Ac2TiGe2O9 (I222)
functional: r²SCAN
maximum longitudinal piezoelectric constant e_33: 0.87 C/m²
largest d_33 over all crystal orientations: 7.2 pC/N
maximum longitudinal piezoelectric voltage coefficient: 36.2 mV m/N
highest piezoelectric charge constant in shear: 14.8 pC/N
d_h: 0.0 pC/N
highest piezoelectric coupling k² for thickness-longitudinal vibration: 2.1 %

RbCuO (I4/mmm)
functional: r2SCAN+rVV10
theoretical density: 4.30 g cm⁻³
energy above the convex hull of competing phases: -55 meV/atom
cohesive energy: 3.68 eV/atom